Computed values

crystal & case & method & remark & result \\
\hline
Cl adatom on Al(CH$_{3}$)-precovered, Al-terminated Al$_{3}$Ti(110) (5.7 Al(CH$_{3}$) per nm²) & in-plane cell area 1.4 nm² & rev-vdW-DF2 & this method missed its lab check on clean surfaces; an adsorbed state may be short-lived; the layer has a lower arrangement that the search missed; the search may have missed a lower arrangement of the layer & adsorption energy (negative if bound) -3.75 eV; change in adsorption energy from the clean surface (positive if weaker) -0.05 eV \\
atomic I adsorbed on Si-terminated tetragonal MoSi2(112) precovered with 3.6 (Cp) per nm² & in-plane cell area 1.65 nm² & rev-vdW-DF2 & this method missed its lab check on clean surfaces; the search may have missed a lower arrangement of the layer & adsorption energy (negative if bound) -2.11 eV \\
Rh(hfac)(CO)2 adsorbed on Rh(211) precovered with 5.6 O per nm² & 1.78 nm² cell, hfac: hexafluoroacetylacetonate & RPBE//rev-vdW-DF2 & the same calculation in rev-vdW-DF2 missed its lab check on clean surfaces & adsorption energy (negative if bound) 0.28 eV \\
SiH$_{4}$ on Me-amd-precovered Ru(10$\bar{1}$5) (2.4 Me-amd/nm²) & 1.69 nm² cell, Me-amd: N,N'-dimethylacetamidinate & r²SCAN+rVV10//rev-vdW-DF2 & the same calculation in rev-vdW-DF2 missed its lab check on clean surfaces; an adsorbed state may be short-lived; only a state on top of the layer, and a chemisorbed one may have been missed; it may split as it lands & adsorption energy (negative if bound) -0.38 eV \\
Ti(OiPr)4 adsorbed on bare β-Si3N4(0001) & adsorbed as the whole molecule, 0.67 per square nanometre & ωB97M-V//r²SCAN+rVV10 & not checked against measurements; the surface is metastable, as it has a lower form & adsorption energy (negative if bound) -6.58 eV \\
SiH2I2 adsorbed on Si-terminated IrSi(011) (axes b < a < c) precovered with 4.4 PF3 per nm² & in-plane cell area 1.57 nm² & RPBE//rev-vdW-DF2 & the same calculation in rev-vdW-DF2 missed its lab check on clean surfaces & adsorption energy (negative if bound) 0.20 eV \\
C$_{2}$H$_{2}$ adsorbate on Ni$_{2}$Al$_{3}$(10$\bar{1}$1), Al-terminated & - & r²SCAN+rVV10//rev-vdW-DF2 & the same calculation in rev-vdW-DF2 missed its lab check & adsorption energy (negative if bound) -3.10 eV; formation energy (against CH4(g) and H2(g)) 1.81 eV \\
SiH2(NHtBu)2 adsorbed on bare In0.5Ga0.5As(110) & adsorbed as the whole molecule, 0.51 per square nanometre & ωB97M-V//r²SCAN+rVV10 & the same calculation in r2SCAN+rVV10 missed its lab check; the alloy is an ordered stand-in & adsorption energy (negative if bound) -1.32 eV \\
adsorbed MoCl$_{5}$ on Mo(321) with preadsorbed Cl at 7.2 atoms/nm² & in-plane cell area 1.11 nm² & r²SCAN+rVV10//rev-vdW-DF2 & the same calculation in rev-vdW-DF2 missed its lab check on clean surfaces; the layer rearranges into a higher form than its reference, and a lower one may exist & adsorption energy (negative if bound) -3.22 eV \\
Si$_{2}$H$_{6}$ adsorbed on Si-terminated PtSi(011) (axes b < a < c) precovered with 6.3 Cl per nm² & in-plane cell area 1.58 nm² & r²SCAN+rVV10//rev-vdW-DF2 & the same calculation in rev-vdW-DF2 missed its lab check on clean surfaces & adsorption energy (negative if bound) -0.28 eV; change in adsorption energy from the clean surface (positive if weaker) 0.09 eV \\
CoCp2 adsorbed on bare AlN(10-10) & adsorbed as the whole molecule, 1.08 per square nanometre & ωB97M-V//r²SCAN+rVV10 & not checked against measurements; partly dissociated, with a bond stretched by over 18%; at best metastable, as a reacted form is lower in r2SCAN+rVV10 & adsorption energy (negative if bound) -2.06 eV \\
HBr on clean anatase TiO$_{2}$(001) & adsorbed as the whole molecule, 0.78 per square nanometre & r²SCAN+rVV10 in VASP & not checked against measurements; the real surface's reconstruction is left out; the surface is metastable, as it has a lower form; at best metastable, as a reacted form is lower in r2SCAN+rVV10; a bond of the surface opens & adsorption energy (negative if bound) -0.52 eV \\
Ir(EtCp)(chd) adsorbed on Ir(211) precovered with 1.6 (EtCp) per nm² & 1.82 nm² cell, chd: 1,3-cyclohexadiene & RPBE//rev-vdW-DF2 & the same calculation in rev-vdW-DF2 missed its lab check on clean surfaces; an adsorbate's ring lies on the surface, and has nearly left its metal & adsorption energy (negative if bound) 1.31 eV \\
AlI3 adsorbed on Al/Ir-terminated IrAl(110) precovered with 3.9 Al per nm² & 1.02 nm² cell & r²SCAN+rVV10//rev-vdW-DF2 & the same calculation in rev-vdW-DF2 missed its lab check on clean surfaces; it may split as it lands & adsorption energy (negative if bound) -2.74 eV; change in adsorption energy from the clean surface (positive if weaker) 0.87 eV \\
Al(iPr-amd)(CH3)2 adsorbed on Al/Cu-terminated θ-CuAl2(101) & iPr-amd: N,N'-diisopropylacetamidinate & RPBE//rev-vdW-DF2 & the same calculation in rev-vdW-DF2 missed its lab check & adsorption energy (negative if bound) 1.00 eV; formation energy (against Al(s), CH4(g), NH3(g) and H2(g)) 9.60 eV \\
Co(acac)2 adsorbed on Co/Si-terminated CoSi(100) precovered with 20.5 Co per nm² & 1.56 nm² cell, acac: acetylacetonate & RPBE//rev-vdW-DF2 & the same calculation in rev-vdW-DF2 missed its lab check on clean surfaces; may include the slab's own magnetism & adsorption energy (negative if bound) -0.17 eV; change in adsorption energy from the clean surface (positive if weaker) 0.06 eV \\
SiH$_{3}$Cl(ads) on TiSi$_{2}$(111) (C54 phase, Si-terminated, precovered with CH$_{3}$CH(CH$_{3}$)O at 4.4 × 10¹⁴ cm⁻²) & in-plane cell area 1.36 nm² & optB88-vdW//rev-vdW-DF2 & the same calculation in rev-vdW-DF2 missed its lab check on clean surfaces; the surface itself rearranges; the layer rearranges into a lower form than its reference; an adsorbed state may be short-lived; the search may have missed a lower arrangement of the layer & adsorption energy (negative if bound) -0.32 eV \\
single I atom bound to the Al/Rh-terminated RhAl(110) slab already bearing 6.9 Cl adatoms per nm² & in-plane cell area 1.01 nm² & RPBE//rev-vdW-DF2 & the same calculation in rev-vdW-DF2 missed its lab check on clean surfaces & adsorption energy (negative if bound) -1.65 eV; change in adsorption energy from the clean surface (positive if weaker) 0.88 eV \\
NbI$_{5}$ on the Si-terminated (10$\bar{1}$2) surface of NbSi$_{2}$ precovered with 7.8 Cl/nm² & in-plane cell area 1.53 nm² & r²SCAN+rVV10//rev-vdW-DF2 & the same calculation in rev-vdW-DF2 missed its lab check on clean surfaces; the surface itself rearranges; the layer rearranges into a lower form than its reference; an adsorbed state may be short-lived; it may split as it lands; the layer has a lower arrangement that the search missed & adsorption energy (negative if bound) -0.66 eV \\
Hf(NMe2)4 adsorbed on diamond(111), with one H on each top C atom & adsorbed as the whole molecule, 1.14 per square nanometre & HSE06-D3//r²SCAN+rVV10 & not checked against measurements & adsorption energy (negative if bound) -0.80 eV \\
CH3 adsorbed on Si-terminated MnP-type RhSi(011) (axes b < a < c) precovered with 8.8 CH3 per nm² & in-plane cell area 1.58 nm² & rev-vdW-DF2 & this method missed its lab check on clean surfaces; the layer rearranges into a lower form than its reference; the search may have missed a lower arrangement of the layer & adsorption energy (negative if bound) -1.41 eV; change in adsorption energy from the clean surface (positive if weaker) 1.23 eV \\
CO$_{2}$ adsorbate on the Si termination of HfSi(210) (axis convention b < c < a) & - & r²SCAN+rVV10//rev-vdW-DF2 & the same calculation in rev-vdW-DF2 missed its lab check & adsorption energy (negative if bound) -1.51 eV; formation energy (against H2O(g), CH4(g) and H2(g)) 0.82 eV \\
CH3CH(CH3)NCH2 adsorbed on Al-terminated NiAl(100) & - & RPBE//rev-vdW-DF2 & the same calculation in rev-vdW-DF2 missed its lab check & adsorption energy (negative if bound) -1.66 eV; formation energy (against CH4(g), NH3(g) and H2(g)) 3.08 eV \\
SiMe3Cl adsorbed on hydroxylated MgO(111), with 13.1 bridging OH per nm² & adsorbed as the whole molecule, 1.09 per square nanometre & ωB97M-V//r²SCAN+rVV10 & not checked against measurements & adsorption energy (negative if bound) -0.50 eV \\
SiMe3(NMe2) adsorbed on α-cristobalite SiO2(101) with 4.9 NH2 per nm² & adsorbed as the whole molecule, 0.61 per square nanometre & HSE06-D3//r²SCAN+rVV10 & not checked against measurements; the surface is metastable, as it has a lower form & adsorption energy (negative if bound) -0.71 eV \\
CoCp(CO)2 adsorbed on hydroxylated β-Ga2O3(010), with 5.8 terminal OH and 5.8 bridging OH per nm² & adsorbed as the whole molecule, 0.73 per square nanometre & r²SCAN+rVV10 & not checked against measurements & adsorption energy (negative if bound) -0.86 eV \\
CH3 adsorbed on Ru/Si-terminated CsCl-type RuSi(110) precovered with 14.4 Si per nm² & 0.97 nm² cell & rev-vdW-DF2 & this method missed its lab check on clean surfaces; the surface itself rearranges; the layer rearranges into a higher form than its reference, and a lower one may exist & adsorption energy (negative if bound) -2.53 eV; change in adsorption energy from the clean surface (positive if weaker) -0.69 eV \\
N$_{2}$H$_{4}$/monoclinic HfO$_{2}$(001) adsorption system, bare surface & adsorbed as the whole molecule, 0.95 per square nanometre & RPBE-D3//r²SCAN+rVV10 & the surface is metastable, as it has a lower form & adsorption energy (negative if bound) -1.66 eV \\
SiMe3(NMe2) adsorbed on bare TaC(100) & coverage 0.78 per nm², intact & vdW-DF2 & the same calculation in r2SCAN+rVV10 missed its lab check & adsorption energy (negative if bound) -0.75 eV \\
Si$_{3}$H$_{8}$ on the Si-terminated (111) surface of CoSi$_{2}$ precovered with 5.4 Co/nm² & in-plane cell area 1.12 nm² & optB88-vdW//rev-vdW-DF2 & the same calculation in rev-vdW-DF2 missed its lab check on clean surfaces; a pose with a barely broken bond is lower; an adsorbed state may be short-lived; it may split as it lands & adsorption energy (negative if bound) -2.90 eV \\
Hf(NEtMe)4 adsorbed on hydroxylated bixbyite In2O3(111), with 3.4 bridging OH per nm² & adsorbed as the whole molecule, 0.56 per square nanometre & HSE06-D3//r²SCAN+rVV10 & not checked against measurements; at best metastable, as a reacted form is lower in r2SCAN+rVV10; a bond of the surface opens & adsorption energy (negative if bound) -1.99 eV \\
chd adsorbed on Si/Ti-terminated Ti5Si3(0001) & chd: 1,3-cyclohexadiene & RPBE//rev-vdW-DF2 & the same calculation in rev-vdW-DF2 missed its lab check; the program warned about an electronic state & adsorption energy (negative if bound) -0.91 eV; formation energy (against CH4(g) and H2(g)) 6.35 eV \\